DFT results

At the PBEsol+DMFT level, monoclinic Co2NiSe4 shows a largest long-lived d-shell local moment in the paramagnetic state of 0.238 μB, a maximum equal-time d-shell moment of 1.376 μB and a m*/m_band of 1.435. According to PBEsol+DMFT, Al4Ir2Mn [R-3m] has a largest long-lived d-shell local moment in the paramagnetic state of 3.095 μB and a maximum equal-time d-shell moment of 3.316 μB. At the PBEsol+DMFT level, ScVO3 [Pnma] shows a largest long-lived d-shell local moment in the paramagnetic state of 1.906 μB and a maximum equal-time d-shell moment of 2.135 μB. According to PBEsol+DMFT, substitutional ruthenium (Ru_Al) in aluminum [I4/mmm] (6.25% Ru) has a largest long-lived d-shell local moment in the paramagnetic state of 0.114 μB and a maximum equal-time d-shell moment of 1.431 μB. At the PBEsol+DMFT level, a GePtRu3Si3(110) slab [P4mm] (4.2 Å film) shows a largest long-lived d-shell local moment in the paramagnetic state of 0.139 μB, a maximum equal-time d-shell moment of 1.481 μB and a m*/m_band of 1.145. At the PBEsol+DMFT level, Mn2Rh3Sb [P-3m1] shows a largest long-lived d-shell local moment in the paramagnetic state of 3.959 μB and a maximum equal-time d-shell moment of 4.055 μB. At the PBEsol+DMFT level, an isolated sheet of C6FeN6Sn2 [P-3] (1 layer) shows a largest long-lived d-shell local moment in the paramagnetic state of 0.054 μB and a maximum equal-time d-shell moment of 1.434 μB. According to PBEsol+DMFT, Al4CoNi2 [R-3m] has a largest long-lived d-shell local moment in the paramagnetic state of 0.082 μB and a maximum equal-time d-shell moment of 1.328 μB. At the PBEsol+DMFT level, Pt substituting for Ge in Heusler FeCo2Ge [Fm-3m] (12.5% Pt) shows a largest long-lived d-shell local moment in the paramagnetic state of 2.571 μB and a maximum equal-time d-shell moment of 2.767 μB. At the PBEsol+DMFT level, gallium incorporated on the cobalt sublattice (Ga_Co) in Al4CoNi3 [C2/m] (1 in 4) shows a largest long-lived d-shell local moment in the paramagnetic state of 0.258 μB and a maximum equal-time d-shell moment of 1.339 μB. At the PBEsol+DMFT level, Ga substituting for Pt (site 1 of 3) in Pt5Ni4Cu [P4/mmm] (10% Ga) shows a largest long-lived d-shell local moment in the paramagnetic state of 0.364 μB and a maximum equal-time d-shell moment of 1.065 μB. At the PBEsol+DMFT level, HfFePdAl [I-4m2] shows a largest long-lived d-shell local moment in the paramagnetic state of 0.769 μB and a maximum equal-time d-shell moment of 1.809 μB.